First-principles data

- AgCuS (space group Pnma, #62), (100) surface, d_slab = 7.9 Å: DFT-PBEsol surface energy 0.70 J/m²
- HfO6PbSr2 (space group P21/c, #14), (010) surface, d_slab = 5.9 Å: DFT-r2SCAN surface energy 1.12 J/m²
- IMgSbSe2 (space group C2/m, #12), (010) surface, d_slab = 6.1 Å: DFT-HSE06 surface energy 0.49 J/m²
- NbPtSi (space group Pnma, #62), (110) surface, d_slab = 9.8 Å: optB88-vdW (remark: doubtful: it includes the strain energy of another functional's geometry) surface energy 2.37 J/m²
- HfInSc2 (space group P4/mmm, #123), (110) surface, d_slab = 4.6 Å: DFT-PBEsol surface energy 1.26 J/m²
- chalcopyrite CdP2Si, (110) surface, d_slab = 18.0 Å: DFT-PBEsol surface energy 0.81 J/m²
- C2FeSc2 (space group C2/m, #12), (010) surface, d_slab = 9.2 Å: DFT-r2SCAN surface energy 1.42 J/m²
- Si2WZr2 (space group P4/mbm, #127), (100) surface, d_slab = 13.3 Å: DFT-r2SCAN surface energy 2.65 J/m²
- TaSn (space group P213), (001) surface, 13.5 Å film: DFT-HSE06 (remark: doubtful: it includes the strain energy of another functional's geometry) surface energy 1.51 J/m²
- I2In (space group Pnna, #52), (001) surface, d_slab = 11.0 Å: AM05 (remark: doubtful: it includes the strain energy of another functional's geometry) surface energy 0.01 J/m²
- SrPdNiGa5 (space group Imm2), (010) surface, 17.8 Å film: DFT-PBEsol surface energy 1.18 J/m²
- Al2MoTi (space group Imm2, #44), (010) surface, d_slab = 12.6 Å: r²SCAN+D3(BJ)-ATM surface energy 2.21 J/m²
- Pt3RhV2 (space group Pmm2, #25), (110) surface, d_slab = 6.6 Å: DFT-r2SCAN surface energy 2.16 J/m²
- MgHgBeS3 (space group P3m1), (11-20) surface, 5.8 Å film: r²SCAN+rVV10 (remark: doubtful: it includes the strain energy of another functional's geometry) surface energy 0.46 J/m²
- Rh2Ga5 (space group C2/c), (001) surface, 3.6 Å film: DFT-r2SCAN (remark: doubtful: it includes the strain energy of another functional's geometry) surface energy 1.21 J/m²
- FeIr2Pd (space group R-3m), (11-20) surface, 8.1 Å film: TM (remark: doubtful: it includes the strain energy of another functional's geometry) surface energy 3.03 J/m²
- AgBa2Si (space group R3m, #160), (11-20) surface, d_slab = 9.1 Å: MACE-MPA-0 (machine-learned potential) surface energy 0.49 J/m²
- AuInSc (space group P-62m, #189), (10-10) surface, d_slab = 11.0 Å: r²SCAN+SOC (remark: doubtful: it includes the strain energy of another functional's geometry) surface energy 1.43 J/m²
- AgPt2Sc4Zn (space group R-3m, #166), (11-20) surface, d_slab = 9.3 Å: SevenNet-0 (machine-learned potential) surface energy 0.98 J/m²
- Cu4NiRh (space group P4/mmm, #123), (110) surface, d_slab = 3.6 Å: DFT-PBEsol surface energy 2.10 J/m²
- Mg7Sn (space group I4/mmm, #139), (100) surface, d_slab = 11.2 Å: DFT-PBEsol surface energy 0.77 J/m²
- HgSTe4Zn4 (space group R3m, #160), (11-20) surface, d_slab = 4.3 Å: r²SCAN+rVV10 surface energy 0.28 J/m²
- GePdTi (space group P63mc, #186), (11-20) surface, d_slab = 8.4 Å: DFT-PBEsol surface energy 1.92 J/m²
- Ag2Br2Cl3Cs3 (space group I4/mmm, #139), (100) surface, d_slab = 7.7 Å: DFT-HSE06 surface energy 0.13 J/m²
- As2La (space group P21/c, #14), (001) surface, d_slab = 20.3 Å: DFT-r2SCAN surface energy 1.00 J/m²
- Ba3Ga2 (space group C2/c, #15), (110) surface, d_slab = 12.3 Å: DFT-r2SCAN surface energy 0.41 J/m²
- FInO3Se (space group P-1, #2), (001) surface, d_slab = 13.1 Å: DFT-r2SCAN (remark: doubtful: it includes the strain energy of another functional's geometry) surface energy 0.35 J/m²
- HNaSb2Sr3 (space group Immm, #71), (100) surface, d_slab = 4.7 Å: DFT-r2SCAN surface energy 0.63 J/m²
- CuNi3Sn3 (space group Cm, #8), (010) surface, d_slab = 8.1 Å: MACE-MPA-0 (machine-learned potential) surface energy 0.92 J/m²
- Ge2Mn3SiZr3 (space group P-62m, #189), (10-10) surface, d_slab = 17.0 Å: DFT-HSE06 (remark: doubtful: it includes the strain energy of another functional's geometry) surface energy 2.28 J/m²
- Al4Fe5Ga (space group P4/mmm, #123), (110) surface, d_slab = 6.0 Å: DFT-r2SCAN (remark: doubtful: the reference from which the result counts may be unsound) surface energy 1.53 J/m²
- GeTaTi2 (space group P4/mmm, #123), (110) surface, d_slab = 11.7 Å: HSE12+SOC (remark: doubtful: it includes the strain energy of another functional's geometry) surface energy 2.06 J/m²